At the r²SCAN level, InRh3Ca2 (R-3m) shows a second-order elastic constant C11 of 171 GPa, a second-order elastic constant C12 of 75.0 GPa, a second-order elastic constant C13 of 77.1 GPa, a second-order elastic constant C33 of 195 GPa, a second-order elastic constant C44 of 39.2 GPa and a second-order elastic constant C14 of 13.0 GPa.
According to r²SCAN, CuIrSr3 (Pmmn) has an optical reflectivity R at 450 nm of 43 %, an optical reflectivity R at 550 nm of 45 %, an optical reflectivity R at 633 nm of 45 % and an optical reflectivity R at 650 nm of 45 %.